Calculated properties

r²SCAN+rVV10 predicts that LuScTa2O8 (C2) (remark: doubtful: it includes the strain energy of another functional's geometry) has an enthalpy of formation of -3.52 eV/atom.

MACE-MPA-0 (machine-learned potential) gives SrInSn (Pnma) (remark: without LO-TO splitting) a highest Γ-point phonon frequency of 116 cm-1.

SevenNet-l3i5 (machine-learned potential) gives HfGeO4 (I-4m2) a polycrystalline shear modulus in the Voigt-Reuss-Hill approximation of 55.36 GPa, a Young's modulus (Voigt–Reuss–Hill average) of 149.6 GPa, a C11 of 283.7 GPa, a C12 of 86.64 GPa, a C13 of 130.3 GPa and a C33 of 240.8 GPa.

DFT-PBE gives CdCrO4 (I41/amd) a calculated E_gap of 2.21 eV.